Simulation summary

perovskite SrTiO3 with 4 Ba for Sr in 8 formula units, one quasi-random cell, (110) film at +2% biaxial strain, space group Cc, pseudocubic axes a ≤ b, single domain at 0 K and fixed strain; LDA (remark: the same calculation in r2SCAN+rVV10 missed its lab check; for one orientation of the dopants; the cell is polar, so this may be a frozen ferroelectric's response; omits the quantum motion that keeps real SrTiO3 non-polar); average static permittivity ⟨εs⟩: 118; total (electronic + ionic) out-of-plane dielectric constant: 133; a-axis static dielectric constant: 148; total (electronic + ionic) dielectric constant along b: 148; c-axis static κ: 56.8
polar orthorhombic (Pca21) Hf0.5Zr0.5O2 with Al on 6.25% of the cation sites and compensating vacancies on 1.56% of the O sites, (111) film at 0% biaxial strain, one quasi-random Hf15Zr15Al2O63 cell; PBEsol (remark: not checked against measurements); tr(ε^S)/3 (static, relative): 26.8; film k value (static, out-of-plane, fixed strain): 28.3; mean optical dielectric constant: 5.21; static relative permittivity εr along the long axis a at constant strain: 21.6; static relative permittivity εr along the b axis at constant strain: 27.1; clamped static relative permittivity along the polar axis c: 31.5